crystal; space group; case; functional; remark; result
monoclinic ZrO2(001) hydroxylated to 7.5 bridged OH groups/nm²; -; "N atom (in C9H17N2Zr; bonded to 2 C and Zr) of the adsorbed product of the step O-H* + ZrCp(NMe2)3 → O-Zr(C5H5)(NMe2)2* + HNMe2, coverage 0.93 per nm²"; r²SCAN on r²SCAN+rVV10 geometries; the product may have lower forms; "ground-state Bader charge of N -1.24 e; QTAIM charge of N in the presence of the core hole, including the hole's charge -1.20 e; Bader electrons gained by the adsorbate upon core-hole creation (overestimates the charge transfer) 0.18"
pristine β-Si3N4(0001); -; "surface N atom (bonded to 2 Si, and to Ti of the adsorbate; 0.3 Å below the adsorbate-free surface's top heavy atom; N-Si 1.68 to 1.72 Å, N-adsorbate Ti 2.34 Å) beside reacted Ti(NMe2)4 (split into C6H18N3Ti (on N and Si) and C2H6N (on Si)), coverage 0.67 per nm²"; r²SCAN on r²SCAN+rVV10 geometries; "the surface is metastable, as it has a lower form; other products may be lower"; "ground-state Bader charge of N -2.14 e; QTAIM charge of N in the presence of the core hole, including the hole's charge -1.64 e"
Ge(100)-(2×1), with one OH and one H on each dimer, and every OH on the same side of the row; -; "N atom (in C6H18N3Zr; bonded to 2 C and Zr; one of 3 alike) of the adsorbed product of the step O-H* + Zr(NMe2)4 → O-Zr(NMe2)3* + HNMe2, coverage 0.78 per nm²"; r²SCAN on r²SCAN+rVV10 geometries; the product may have lower forms; "ground-state Bader charge of N -1.31 e; QTAIM charge of N in the presence of the core hole, including the hole's charge -1.21 e; Bader electrons gained by the adsorbate upon core-hole creation (overestimates the charge transfer) 0.15; initial-state N 1s CLS range over like atoms (max − min) 0.09 eV"
surface-fluorinated monoclinic HfO2(001) bearing 7.6 bridging fluorine atoms per square nanometer; -; "N atom (bonded to H and 2 C, and to Hf of the surface; donating an H bond to O) of intact adsorbed HNMe2, coverage 0.95 per nm²"; r²SCAN on r²SCAN+rVV10 geometries; "one of several forms of this termination; the surface is metastable, as it has a lower form"; "ground-state Bader charge of N -1.20 e; QTAIM charge of N in the presence of the core hole, including the hole's charge -1.22 e; Bader electrons gained by the adsorbate upon core-hole creation (overestimates the charge transfer) 0.18"
wurtzite AlN; P63mc; Ga on Al's site next to Si on Al's site, charge +1, atom: N with 1 Si at 1.77 Å, 2 Al at 1.93 to 1.94 Å and 1 Ga at 2.00 Å, 1.8 Å from the defect; r²SCAN; -; "ground-state Bader charge of N -2.22 e; shift in the QTAIM atomic charge of N from its value in the defect-free crystal 0.19 e"
GaN(10-10) (clean surface); -; "surface N atom (bonded to 3 Ga, and to C of the adsorbate; level with the adsorbate-free surface's top heavy atom) beside reacted W(CO)6 (split into C6O5W (on Ga and N) and O (on Ga)), coverage 1.01 per nm²"; r²SCAN on r²SCAN+rVV10 geometries; other products may be lower; "ground-state Bader charge of N -1.49 e; QTAIM charge of N in the presence of the core hole, including the hole's charge -1.31 e"
h-BN; No. 194; B-site Al next to N-site O, at the measured lattice, charge -1; r²SCAN; -; "average Bader charge of 2 N atoms 1.9 Å from the defect center -2.24 e; average Bader charge of 2 B atoms 2.1 Å from the defect center 2.25 e; average Bader charge of 2 B atoms 2.6 Å from the defect center 2.22 e; average Bader charge of 2 N atoms 2.6 Å from the defect center -2.22 e; Bader charge of one B atom 2.8 Å from the defect center 1.06 e; average Bader charge of 2 B atoms 3.0 Å from the defect center 2.22 e"
MgO(100) (clean surface); -; "N atom (bonded to H, C and Si, and to Mg of the surface; one of 2 alike) of intact adsorbed SiH2(NHtBu)2, coverage 0.71 per nm²"; r²SCAN on r²SCAN+rVV10 geometries; -; "ground-state Bader charge of N -1.57 e; QTAIM charge of N in the presence of the core hole, including the hole's charge -1.37 e; Bader electrons gained by the adsorbate upon core-hole creation (overestimates the charge transfer) 0.14"